According to r²SCAN, Ru2Rh4Pd (R-3m) has a spectral width of the hyperbolic regime of 0.00 eV and a mean imaginary dielectric constant ε₂ due to interband transitions at wavelengths of 800 to 2500 nm of 103. At the r²SCAN level, Nb2 Ta8 Zr1 (C2/m) shows a spectral width of the hyperbolic regime of 0.00 eV and a mean imaginary dielectric constant ε₂ due to interband transitions at wavelengths of 800 to 2500 nm of 25. According to r2SCAN+rVV10, yttrium monotelluride (YTe) (P6₃/mmc) has a spectral width of the hyperbolic regime of 0.00 eV and a mean imaginary dielectric constant ε₂ due to interband transitions at wavelengths of 800 to 2500 nm of 35. According to r²SCAN, Ag5 In2 Mg1 (I4/mmm) has a spectral width of the hyperbolic regime of 0.00 eV and a mean imaginary dielectric constant ε₂ due to interband transitions at wavelengths of 800 to 2500 nm of 28. At the r²SCAN level, Cu1 Ga2 Sc2 (C2/m) shows a spectral width of the hyperbolic regime of 0.00 eV and a mean imaginary dielectric constant ε₂ due to interband transitions at wavelengths of 800 to 2500 nm of 39. At the r²SCAN level, Ge4 La2 Pd3 Rh1 (P4̄m2) shows a spectral width of the hyperbolic regime of 0.00 eV and a mean imaginary dielectric constant ε₂ due to interband transitions at wavelengths of 800 to 2500 nm of 34. At the r²SCAN level, La3Ni8Zn3 (Immm) shows a spectral width of the hyperbolic regime of 0.00 eV and a mean imaginary dielectric constant ε₂ due to interband transitions at wavelengths of 800 to 2500 nm of 38. At the r²SCAN level, Ga1 Y1 Zn1 (P6₃/mmc) shows a spectral width of the hyperbolic regime of 0.07 eV and a mean imaginary dielectric constant ε₂ due to interband transitions at wavelengths of 800 to 2500 nm of 35. At the r²SCAN level, Ag1 Pt9 Sn2 (P4/mmm) shows a spectral width of the hyperbolic regime of 0.00 eV and a mean imaginary dielectric constant ε₂ due to interband transitions at wavelengths of 800 to 2500 nm of 39. At the r²SCAN level, Sc8CTe3Se3 (R-3m) shows a spectral width of the hyperbolic regime of 0.00 eV and a mean imaginary dielectric constant ε₂ due to interband transitions at wavelengths of 800 to 2500 nm of 22. At the r²SCAN level, Ag4 In5 Sr2 (Immm) shows a spectral width of the hyperbolic regime of 0.00 eV and a mean imaginary dielectric constant ε₂ due to interband transitions at wavelengths of 800 to 2500 nm of 43. According to r2SCAN+rVV10, Sb8 Sn3 (R3̄m) has a spectral width of the hyperbolic regime of 0.00 eV and a mean imaginary dielectric constant ε₂ due to interband transitions at wavelengths of 800 to 2500 nm of 115. At the r²SCAN level, SrRh2Zn3 (P6/mmm) shows a spectral width of the hyperbolic regime of 0.00 eV and a mean imaginary dielectric constant ε₂ due to interband transitions at wavelengths of 800 to 2500 nm of 35. At the r²SCAN level, Pt3 Ru1 Sc4 (P4/mmm) shows a spectral width of the hyperbolic regime of 0.00 eV and a mean imaginary dielectric constant ε₂ due to interband transitions at wavelengths of 800 to 2500 nm of 26. At the r²SCAN level, Mg8 Pd2 Pt1 (Immm) shows a spectral width of the hyperbolic regime of 0.00 eV and a mean imaginary dielectric constant ε₂ due to interband transitions at wavelengths of 800 to 2500 nm of 49. At the r²SCAN level, Pd2 Ru1 Y3 (P4/mmm) shows a spectral width of the hyperbolic regime of 0.00 eV and a mean imaginary dielectric constant ε₂ due to interband transitions at wavelengths of 800 to 2500 nm of 33. According to r2SCAN+rVV10, La4Sb3Te (I4/mmm) has a spectral width of the hyperbolic regime of 0.00 eV and a mean imaginary dielectric constant ε₂ due to interband transitions at wavelengths of 800 to 2500 nm of 1.7. According to r²SCAN, ScNiGa2 (Cmcm) has a spectral width of the hyperbolic regime of 0.00 eV and a mean imaginary dielectric constant ε₂ due to interband transitions at wavelengths of 800 to 2500 nm of 26. According to r²SCAN, In1 Mg2 Sn2 (P4/mbm) has a spectral width of the hyperbolic regime of 0.00 eV and a mean imaginary dielectric constant ε₂ due to interband transitions at wavelengths of 800 to 2500 nm of 35. According to r²SCAN, Ag1 Al2 Ta1 (P4/mmm) has a spectral width of the hyperbolic regime of 0.00 eV and a mean imaginary dielectric constant ε₂ due to interband transitions at wavelengths of 800 to 2500 nm of 40. According to r²SCAN, Cu1 La1 Si3 (I4mm) has a spectral width of the hyperbolic regime of 0.00 eV and a mean imaginary dielectric constant ε₂ due to interband transitions at wavelengths of 800 to 2500 nm of 38. According to r²SCAN, Au5 La1 Y4 (P4/mmm) has a spectral width of the hyperbolic regime of 0.00 eV and a mean imaginary dielectric constant ε₂ due to interband transitions at wavelengths of 800 to 2500 nm of 32. At the r²SCAN level, Cu6AlGe (Pmm2) shows a spectral width of the hyperbolic regime of 0.00 eV and a mean imaginary dielectric constant ε₂ due to interband transitions at wavelengths of 800 to 2500 nm of 31. At the r²SCAN level, Ca1 Ir1 Si2 (Cmcm) shows a spectral width of the hyperbolic regime of 0.00 eV and a mean imaginary dielectric constant ε₂ due to interband transitions at wavelengths of 800 to 2500 nm of 22.